Calculated properties

HfAl in Cmcm, interstitial C next to a vacancy of Al, in a hole beside the vacant site
functional: DFT (PBEsol)
remark: not checked against measurements
formation energy relative to that of off-center C on Al's site: -0.26 eV